crystal  space group  case  method  result
Ca2BN2(N3)  R-3m  -  PBEsol, harmonic  lowest non-acoustic phonon frequency at Γ using the PBEsol functional (negative values denote imaginary modes) 45 cm⁻¹; highest Γ-point phonon frequency without LO-TO splitting (PBEsol) 2187 cm⁻¹; PBEsol frequency of the softest cell-doubling mode (negative values denote imaginary modes) 13 cm⁻¹; largest imaginary phonon frequency from PBEsol (shown as negative, 0 if none) 0 cm⁻¹; highest phonon frequency calculated with PBEsol 2228 cm⁻¹; ⟨ω_ph⟩ from PBEsol 503 cm⁻¹
PdTa2S6  C2/m  -  PBEsol, harmonic  lowest non-acoustic phonon frequency at Γ using the PBEsol functional (negative values denote imaginary modes) 74 cm⁻¹; highest Γ-point phonon frequency without LO-TO splitting (PBEsol) 413 cm⁻¹; PBEsol frequency of the softest cell-doubling mode (negative values denote imaginary modes) -8 cm⁻¹; highest phonon frequency calculated with PBEsol 413 cm⁻¹
Cu4VSCl6  F-43m  -  PBEsol, harmonic  lowest non-acoustic phonon frequency at Γ using the PBEsol functional (negative values denote imaginary modes) 35 cm⁻¹; highest Γ-point phonon frequency without LO-TO splitting (PBEsol) 390 cm⁻¹; PBEsol frequency of the softest cell-doubling mode (negative values denote imaginary modes) 33 cm⁻¹; largest imaginary phonon frequency from PBEsol (shown as negative, 0 if none) 0 cm⁻¹; highest phonon frequency calculated with PBEsol 390 cm⁻¹; ⟨ω_ph⟩ from PBEsol 171 cm⁻¹
LaPd2As2  P4/nmm  element: La  PBEsol, harmonic  lowest non-acoustic phonon frequency at Γ using the PBEsol functional (negative values denote imaginary modes) 32 cm⁻¹; highest Γ-point phonon frequency without LO-TO splitting (PBEsol) 241 cm⁻¹; PBEsol frequency of the softest cell-doubling mode (negative values denote imaginary modes) 27 cm⁻¹; largest imaginary phonon frequency from PBEsol (shown as negative, 0 if none) 0 cm⁻¹; highest phonon frequency calculated with PBEsol 241 cm⁻¹; ⟨ω_ph⟩ from PBEsol 134 cm⁻¹
CsPaSe3  P63/mmc  element: Cs  PBEsol, harmonic  lowest non-acoustic phonon frequency at Γ using the PBEsol functional (negative values denote imaginary modes) 7 cm⁻¹; highest Γ-point phonon frequency without LO-TO splitting (PBEsol) 270 cm⁻¹; PBEsol frequency of the softest cell-doubling mode (negative values denote imaginary modes) 11 cm⁻¹; largest imaginary phonon frequency from PBEsol (shown as negative, 0 if none) 0 cm⁻¹; highest phonon frequency calculated with PBEsol 270 cm⁻¹; ⟨ω_ph⟩ from PBEsol 97 cm⁻¹
IrSbTe  P213  -  PBEsol, harmonic  lowest non-acoustic phonon frequency at Γ using the PBEsol functional (negative values denote imaginary modes) 91 cm⁻¹; highest Γ-point phonon frequency without LO-TO splitting (PBEsol) 205 cm⁻¹; PBEsol frequency of the softest cell-doubling mode (negative values denote imaginary modes) 62 cm⁻¹; largest imaginary phonon frequency from PBEsol (shown as negative, 0 if none) 0 cm⁻¹; highest phonon frequency calculated with PBEsol 222 cm⁻¹; ⟨ω_ph⟩ from PBEsol 153 cm⁻¹
RbZnIn2P3  P42/mmc  element: Rb  harmonic phonons (PBEsol, with r2SCAN's Born charges)  lowest non-acoustic phonon frequency at Γ using the PBEsol functional (negative values denote imaginary modes) 23 cm⁻¹; highest Γ-point phonon frequency without LO-TO splitting (PBEsol) 370 cm⁻¹; PBEsol frequency of the softest cell-doubling mode (negative values denote imaginary modes) 18 cm⁻¹; largest imaginary phonon frequency from PBEsol (shown as negative, 0 if none) 0 cm⁻¹; highest phonon frequency calculated with PBEsol 370 cm⁻¹; ⟨ω_ph⟩ from PBEsol 166 cm⁻¹
SrAgP  P63/mmc  element: Sr  PBEsol, harmonic  lowest non-acoustic phonon frequency at Γ using the PBEsol functional (negative values denote imaginary modes) 79 cm⁻¹; highest Γ-point phonon frequency without LO-TO splitting (PBEsol) 253 cm⁻¹; PBEsol frequency of the softest cell-doubling mode (negative values denote imaginary modes) 48 cm⁻¹; largest imaginary phonon frequency from PBEsol (shown as negative, 0 if none) 0 cm⁻¹; highest phonon frequency calculated with PBEsol 299 cm⁻¹; ⟨ω_ph⟩ from PBEsol 144 cm⁻¹
Li5BiS4  R-3m  -  PBEsol, harmonic  lowest non-acoustic phonon frequency at Γ using the PBEsol functional (negative values denote imaginary modes) 20 cm⁻¹; highest Γ-point phonon frequency without LO-TO splitting (PBEsol) 450 cm⁻¹; PBEsol frequency of the softest cell-doubling mode (negative values denote imaginary modes) 12 cm⁻¹; largest imaginary phonon frequency from PBEsol (shown as negative, 0 if none) 0 cm⁻¹; highest phonon frequency calculated with PBEsol 499 cm⁻¹; ⟨ω_ph⟩ from PBEsol 259 cm⁻¹